Calculated properties

According to r2SCAN meta-GGA, Al$_2$In$_2$N$_3$As in Pmm2, no. 25 (using the Ga$_2$Al$_2$N$_3$As cell parameters) has a DOS near E$_F$ (about ±0.2 eV) of 0.074 states/eV per atom.
According to r2SCAN meta-GGA, PdRuTi$_4$ in P4/mmm, no. 123 (-3% equibiaxial strain in (001)) (remark: doubtful: the average over energy may be far from the value at the Fermi level itself, and can even change the other way) has a DOS near E$_F$ (about ±0.2 eV) of 0.743 states/eV per atom.
According to HSE12s, PdLiP in F$\bar{4}$3m, no. 216 has a DOS near E$_F$ (about ±0.2 eV) of 0.432 states/eV per atom and an average Fermi velocity of 8.719 10⁵ m/s.
According to EV93, NbHf$_2$C$_2$N in I4mm, no. 107 has a DOS near E$_F$ (about ±0.2 eV) of 0.279 states/eV per atom, a polarization-averaged intraband plasma energy of 5.834 eV, an intraband plasma energy for polarisation parallel to the basal plane of 6.554 eV, a free-carrier plasma energy in the c direction of 4.025 eV, a product of resistivity and electron mean free path, averaged over directions of 10.85 10⁻¹⁶ Ω m² and a resistivity–mean free path product in the basal plane of 8.959 10⁻¹⁶ Ω m².
According to DFT-LDA, nickel monoboride (NiB) in Cmcm, no. 63 (+3% [010]/[100] shear strain) has a DOS near E$_F$ (about ±0.2 eV) of 0.278 states/eV per atom, an average Fermi velocity of 4.645 10⁵ m/s, an energy relative to the unstrained structure of 3.137 meV per atom and a shear stress σ$_s$ of 4.375 GPa.
According to N12, Ba2Al3Sn in Pmm2 has a DOS near E$_F$ (about ±0.2 eV) of 0.552 states/eV per atom.
At the HSE06 hybrid DFT level, Mo$_8$Ta in I4/mmm, no. 139 (at p = 4.5 GPa) shows a DOS near E$_F$ (about ±0.2 eV) of 0.391 states/eV per atom.
At the LAK level, Ir$_2$YGeP in I4mm, no. 107 shows a DOS near E$_F$ (about ±0.2 eV) of 0.316 states/eV per atom.